Formula  Symmetry  System  Method  Remark  Result
Cs2MgPbTe4  I-42m  -  PET-OMat-S (machine-learned potential)  -  minimum optical phonon frequency ω_min at the Γ point (imaginary modes negative) 33.20 cm⁻¹
Ga3Al2AsSb4  Imm2  -  PBEsol  -  minimum optical phonon frequency ω_min at the Γ point (imaginary modes negative) 44.51 cm⁻¹
Sc2ZrGaN  P4/mmm  -  PBEsol  -  minimum optical phonon frequency ω_min at the Γ point (imaginary modes negative) 138.6 cm⁻¹
In3Al5P6Sb2  R3m  -  r2SCAN  -  minimum optical phonon frequency ω_min at the Γ point (imaginary modes negative) 27.06 cm⁻¹
CdAs2  I4122  -2.25% uniaxial strain along [110]  LDA  -  minimum optical phonon frequency ω_min at the Γ point (imaginary modes negative) 48.69 cm⁻¹
InBi (indium bismuthide)  P4/nmm  strained +0.75% in shear between [100] and [001]  r2SCAN  doubtful: it relaxed to a cell whose proportions differ from the given one's by over 8%  minimum optical phonon frequency ω_min at the Γ point (imaginary modes negative) 40.98 cm⁻¹
NaLaAuP  F-43m  -  PET-OMat-S (machine-learned potential)  -  minimum optical phonon frequency ω_min at the Γ point (imaginary modes negative) 81.13 cm⁻¹; average lattice thermal conductivity at 300 K 1.061 W/m-K; directionally averaged lattice thermal conductivity at 300 K without isotope scattering 1.061 W/m-K
Ga3Al2N4P  Cm  +2% biaxial strain parallel to (010), zero out-of-plane strain  PBEsol  -  minimum optical phonon frequency ω_min at the Γ point (imaginary modes negative) 105.3 cm⁻¹
CaInO2Br  C2/m  -  PBEsol  -  minimum optical phonon frequency ω_min at the Γ point (imaginary modes negative) 54.79 cm⁻¹; average electronic part of the relative permittivity 3.951; mean long-wavelength refractive index 1.988
GaAl2As3  Pmn21  -  r2SCAN  -  minimum optical phonon frequency ω_min at the Γ point (imaginary modes negative) 64.18 cm⁻¹; average lattice thermal conductivity at 300 K 39.92 W/m-K; directionally averaged lattice thermal conductivity at 300 K without isotope scattering 40.35 W/m-K
In2AlP2As  Cm  -  SevenNet-0+D3(BJ) (machine-learned potential)  -  minimum optical phonon frequency ω_min at the Γ point (imaginary modes negative) 44.26 cm⁻¹
ScNiAs  F-43m  on the lattice of ScPdAs  LDA  -  minimum optical phonon frequency ω_min at the Γ point (imaginary modes negative) 158.3 cm⁻¹